{"formula": "LiY2CuTe4", "sg": "P3m1", "xc": "HSE06", "theoretical band gap [eV]": 1.5}